DFT results

1. Al solute at the (112̄3)[11̄00] symmetrical tilt grain boundary in hcp Ru, one solute atom per 0.83 nm²: RPBE (remark: only its sign in r2SCAN was checked against measurements) Rice-Wang change in the work of separation per solute atom (negative if embrittling) (solute at its most stable site on either fracture surface) -0.46 eV
2. adsorbate-free Mo(110), O atom (bonded to C, and to Mo of the surface; accepting an H bond from O) of intact adsorbed acetylacetone (enol), coverage 0.89 per nm²: PBEsol ΔSCF on r2SCAN+rVV10 geometries (remark: not checked against measurements) core-level O 1s binding-energy shift (relative to O bonded to C in gaseous Hacac, after adding the adsorbate-free surface's work function) -1.25 eV
3. amorphous SiO₂ surface with an OH density of 4.1 nm⁻², reaction [C4H10O2Si]H* + MoO2Cl2 → [C4H10O2Si]MoO2Cl* + HCl at a full inhibitor layer of butyltrihydroxysilane (bound by Si(nBu)(OH)3 + H* → SiC4H11O2* + H2O; 2.8 per nm²), less one molecule per cell,, 1.45 nm² cell: ωB97M-V//r2SCAN+rVV10 (remark: not checked against measurements; one patch of a glass that a learned potential made; the separated products may be too high; the slab has a lower form) reaction energy (from the separated reactants to the separated products) -0.33 eV
4. gaseous SiHFI, name: fluoroiodosilyl radical: PBE0-D3(BJ)//ωB97X-D3(BJ) adiabatic ionization energy 7.83 eV
5. LaGaBi₂ (P6/mmm), r2SCAN structure: LAK + Boltzmann transport with a constant relaxation time (remark: the same calculation in r2SCAN missed its lab check on Hall coefficients for a constant mean free path; without dispersion, so weakly bound layers or chains may lie too far apart; a component's sign depends on the scattering that is assumed; so anisotropic that a polycrystal's value can lie far from the mean) ordinary weak-field Hall coefficient at 295 K (negative if electron-like) (field along a) -6.22 ×10⁻¹⁰ m³/C, ordinary weak-field Hall coefficient at 295 K (negative if electron-like) (field along c) 18.4 ×10⁻¹⁰ m³/C, ordinary weak-field Hall coefficient at 295 K (negative if electron-like) (averaged over directions) 1.99 ×10⁻¹⁰ m³/C
6. F₂ on fluorinated β-phase Ga₂O₃(010) with terminal and bridging F densities of 2.9 and 8.7 nm⁻², coverage 0.73 per nm², reacted: split into F (on O) and F (on Ga), 1 F-F bond opened: ωB97M-V//r2SCAN+rVV10 (remark: not checked against measurements; the surface is metastable, as it has a lower form; other products may be lower) reactive adsorption energy from the gas (negative if exothermic) -1.36 eV
7. the gas-phase dissociative ionization e⁻ + FeCl(CO) → Fe(CO)⁺ + Cl + 2 e⁻: r2SCAN-D4//ωB97X-D3(BJ) (remark: not checked against measurements) thermochemical threshold energy at 0 K 11.92 eV
8. hydroxylated monoclinic-phase HfO₂ (1̄11), OH site density 2.3 per nm² terminal plus 2.3 per nm² bridging, reaction O-H* + SiMe3(NEt2) → O-SiMe3* + HNEt2 (first ligand exchange), 1.31 nm² cell: ωB97M-V//r2SCAN+rVV10 (remark: not checked against measurements) adsorption energy before reaction (negative if bound) -1.10 eV, reaction energy (from the separated reactants to the separated products) -0.94 eV, reaction energy (from the separated reactants to the separated products, at the best site found) -1.21 eV, reaction energy (from the separated reactants to the adsorbed products, before desorption) -1.44 eV, desorption energy of the gaseous product 0.49 eV
9. reduced-density amorphous InGaZnO₄ (ρ = 5.53 g cm⁻³), Zn atom (bonded to 4 O at 1.93 to 2.14 Å), defect-free, quenched sample 5: r2SCAN with semicore states (remark: such values missed their lab check; a learned potential made the glass) quadrupole coupling C_Q of ⁶⁷Zn 17.6 MHz
10. hydroxylated m-ZrO₂(1̄11) at a bridging OH coverage of 4.5 nm⁻², surface Zr atom (bonded to 7 O, and to O of the adsorbate; 1.2 Å below the adsorbate-free surface's top heavy atom) beside the adsorbed product of the step OH* + MeSO3H → O3SMe* + H2O, coverage 0.75 per nm²: r2SCAN on r2SCAN+rVV10 geometries (remark: the product may have lower forms) Bader charge of Zr (ground state) 2.71 e, Bader charge of Zr (with the core hole, counting its charge) 2.75 e
11. O dangling bond (backed by one Si) near the interface of SiO2 on Si0.75Ge0.25(001) strained to Si, 5.3 Å into the amorphous SiO2 from interface 1, total charge 0, reaction: O-H + H′2 → O-H′ + HH′: r²SCAN (remark: one path at one site in one model; the reactants have a lower arrangement; the products have a lower arrangement; only H's modes are counted; the same calculation in HSE06 missed its lab check) zero-point correction to the forward barrier (with hydrogen) -0.065 eV, zero-point correction to the forward barrier (with deuterium) -0.046 eV, zero-point correction to the reverse barrier (with hydrogen) -0.033 eV, zero-point correction to the reverse barrier (with deuterium) -0.023 eV, zero-point correction to the reaction energy (with hydrogen) -0.032 eV, zero-point correction to the reaction energy (with deuterium) -0.023 eV
12. clean Ir(111) surface versus an a-SiO₂ surface with 4.1 OH groups per nm², initial uptake of RuO4 with no inhibitor, precursor at 10 Pa: transition-state theory on optB88-vdW//r2SCAN+rVV10 (no better than guessing on published processes) (remark: r2SCAN+rVV10 missed its lab check on sticking probabilities; first steps on ideal surfaces, not a film's selectivity; one patch of a glass that a learned potential made; the limits are for a further step that takes 1 s or no time; the slab has a lower form; this approach missed its lab check on selectivity; uptake on Ir(111) may be too high) lower limit of log10 of the uptake rate on Ir(111) over that on SiO2 (150 °C) 10.1, lower limit of log10 of the uptake rate on Ir(111) over that on SiO2 (250 °C) 9.0, lower limit of log10 of the uptake rate on Ir(111) over that on SiO2 (350 °C) 8.2, upper limit of log10 of the uptake rate on Ir(111) over that on SiO2 (150 °C) 22.2, upper limit of log10 of the uptake rate on Ir(111) over that on SiO2 (250 °C) 21.1, upper limit of log10 of the uptake rate on Ir(111) over that on SiO2 (350 °C) 20.3